DFT results

InGaZnO4 (amorphous, low density, 5.24 g/cm³), O atom (bonded to 1 In, 1 Ga and 1 Zn; 2.41 Å from the defect) at an O vacancy holding one H (charge -1; as H on metal; the missing O was bonded to 1 In and 2 Zn; nearest metals In at 1.7 Å, Zn at 1.8 Å, Zn at 1.9 Å, Zn at 2.5 Å and Zn at 3.2 Å) by DFT-r2SCAN (remark: such values missed their lab check; a learned potential made the glass; metals trap two of the electrons, and in HSE06 such forms are almost never as stable as charge +1) -> ¹⁷O quadrupole coupling C_Q (eQV_zz/h) 4.92 MHz, asymmetry parameter η of the electric field gradient tensor 0.24